{"compound": "InHgF", "space_group": "P4/nmm", "method": "r²SCAN", "ρλ along the worst axis [×10⁻¹⁶ Ω m²]": 125}